According to r²SCAN+rVV10, C2HO2Cl3 (P21/c, #14) has an energy above hull of 101 meV/atom, a cohesive energy of 4.10 eV/atom and a density of 1.98 g/cm³.

According to r²SCAN shifted to the HSE06 gap, TcSrO4F (C2/m, #12) has an onset of direct absorption at 1 per μm of 4.79 eV, a calculated onset above band gap of 0.14 eV, an onset of direct absorption at 10 per μm of 5.01 eV, a direct absorption at 589 nm of 0.00 per μm and an efficiency of an ideal solar cell 0.5 μm thick by direct absorption of 0.0 %.

At the hybrid DFT (HSE06) level, PuRaBr6 (R-3, #148) shows a calculated band gap of 2.1 eV.

According to DFT (r2SCAN), RuMg4La (Pmma, #51) has a volume of 23 Å³/atom.

According to hybrid DFT (HSE06), elemental phosphorus (P) (Pm, #6) has a calculated band gap of 1.7 eV. When P (A17, Cmce) is measured, the band gap is 0.3 eV.

According to DFT (r2SCAN), In6Zr5Mg (C2/m, #12) has an interband ε2 (3 eV) of 16 and an interband ε2 (5 eV) of 11.

According to DFT (r2SCAN), PbPt2Ce2 (P4/mbm, #127) has a mean Bader charge (Ce) of 1.53 e, a mean Bader charge (Pt) of -1.34 e and a mean Bader charge (Pb) of -0.39 e.

According to DFT (r2SCAN), RhIrPt2 (I-4m2) has a nearest neighbours (Ir–Pt) of 2.74 Å and a nearest neighbours (Rh–Pt) of 2.74 Å.

At the DFT (r2SCAN) level, BiPtSb (P213, #198) shows an energy of formation of -0.4 eV/atom.

According to r²SCAN+rVV10, In2Tl3CsCl6 (C2/m, #12) has a nearest neighbours (In–Cl) of 2.86 Å, a nearest neighbours (Tl–Cl) of 3.07 Å and a nearest neighbours (Cs–Cl) of 3.39 Å.

At the hybrid DFT (HSE06) level, Fr2In2As2O (C2/m) shows a calculated band gap of 1.5 eV.

According to r²SCAN+U, Mn3O(SeO3)3 (C2/m) has a states at the Fermi level of 0.050 per eV per atom.

At the r²SCAN+rVV10 level, Zr3Hf2P2Te4 (R-3m, #166) shows a plasma frequency of 2.05 eV, a rms Fermi velocity of 3.69 ×10⁵ m/s, a resistivity times mean free path of 51.8 ×10⁻¹⁶ Ω m², a lowest plasma frequency of 0.87 eV, a highest plasma frequency of 2.43 eV and a resistivity times mean free path along best axis of 37.5 ×10⁻¹⁶ Ω m².

At the DFT (r2SCAN) level, Al4Cu2Y3 (C2/m, #12) shows a states at the Fermi level of 0.43 per eV per atom.

At the r²SCAN+rVV10 level, GaBi (P21/m) shows a states at the Fermi level per eV per atom of its element (Ga 4s) of 0.10, a states at the Fermi level per eV per atom of its element (Ga 4p) of 0.21, a states at the Fermi level per eV per atom of its element (Bi 6s) of 0.037 and a states at the Fermi level per eV per atom of its element (Bi 6p) of 0.46.

According to DFT (r2SCAN), ZnMo5Ta6 (Immm, #71) has an interband ε2 (3 eV) of 19 and an interband ε2 (5 eV) of 16.

According to r²SCAN+rVV10, InAuS2 (Pnma, #62) has an electrons per atom (filled shells, Au 5d) of 9.6, a band centre from the valence band top (filled shells, Au 5d) of -2.80 eV, an electrons per atom (filled shells, In 5s) of 1.0, a band centre from the valence band top (filled shells, In 5s) of -6.20 eV, an electrons per atom (filled shells, In 5p) of 1.5 and an electrons per atom (filled shells, S 3p) of 4.6.

At the r²SCAN+rVV10 level, AuBa4I2Br (P2/m, #10) shows a resistivity times mean free path along worst axis of 63.1 ×10⁻¹⁶ Ω m².

According to DFT (r2SCAN), Mn2Tm (P63/mmc, #194) (remark: 4f moments left out) has a log moment slope with log volume of 0.72 and a hydrostatic bulk modulus of 58.3 GPa.

At the DFT (r2SCAN) level, PdCaSr (P21/c, #14) shows a colour CIELAB (L*) of 79, a colour CIELAB (a*) of 1, a colour CIELAB (b*) of 18 and a colour CIELAB (C*) of 18.

At the r²SCAN+rVV10 level, SrAg2ThBr8 (P-1) shows a field gradient Vzz (Th) of 15.6 ×10²¹ V/m², a field gradient's asymmetry (Th) of 0.83, a quadrupole coupling size (Th) of 1176 MHz and a highest NQR line (Th) of 320 MHz.

At the DFT (r2SCAN) level, Y4LaP5 (Immm, #71) shows a bulk modulus of 86 GPa.

At the DFT (r2SCAN) level, Ir6RuW (P4/mmm, #123) shows a unscreened plasma energy of free electrons of 6.53 eV, a least unscreened plasma energy over polarisations of 6.25 eV, a plasmonic quality −ε1/ε2 at 633 nm of 0.18, a sunlight absorbed by an opaque piece of 27 %, a daylight through a 10 nm film of 10 % and a width of hyperbolic range of 0.00 eV.

According to r²SCAN+rVV10, BrF4·2HF (Pc, #7) has a nearest neighbours (H–F) of 0.97 Å and a nearest neighbours (Br–F) of 1.82 Å.